Computed values

r2SCAN predicts that the Hf2Re6Y(107) surface (I4_1/amd, tetragonal) has a surface energy of 2.9 J/m2.
r2SCAN+rVV10 gives the Bi2Mg5Te2(101) surface (P4_2/nmc, tetragonal) (remark: may be polar) a surface energy of 0.6 J/m2.
r2SCAN gives the (0001) surface of Na3AgY4CdF18 (P3) a surface energy of 0.8 J/m2.
r2SCAN predicts that the La7N14YZr6(2-1-13) surface (R-3, rhombohedral) has a surface energy of 1.2 J/m2.
r2SCAN gives the GaSiTa(151) surface (Cmcm, orthorhombic) a surface energy of 1.7 J/m2.
r2SCAN predicts that the CuHf3InIrPtSbSn(0001) surface (P3m1, trigonal) has a surface energy of 1.6 J/m2.
r2SCAN predicts that the rhombohedral lanthanum tungsten nitride(02-21) surface has a surface energy of 1.5 J/m2.
r2SCAN predicts that the La2Mn2Ni15(01-12) surface (R-3m, rhombohedral) has a surface energy of 1.8 J/m2.
r2SCAN gives the Cu4P5Rb2Rh2(001) surface (I4/mmm, tetragonal) a surface energy of 0.4 J/m2.
r2SCAN+rVV10 predicts that the S2Sc5Se6(001) surface (P2_1, monoclinic) has a surface energy of 0.5 J/m2.
r2SCAN+rVV10 gives the Ge2IrNi(101) surface (P2_1, monoclinic) (no spin) a surface energy of 0.9 J/m2.
r2SCAN predicts that the (10-2) surface of LiBO2 (P21/c) has a surface energy of 0.4 J/m2.
r2SCAN gives the AlFeMnW(311) surface (F-43m, cubic) (no spin) a surface energy of 3.9 J/m2.
r2SCAN gives the As4Be9Te6Zn3(051) surface (C222, orthorhombic) a surface energy of 0.5 J/m2.
r2SCAN gives the Cd12OTe15Zn4(10-11) surface (R3m, rhombohedral) a surface energy of 0.2 J/m2.
r2SCAN predicts that the HfSc(10-11) surface (P-6m2, hexagonal) has a surface energy of 1.6 J/m2.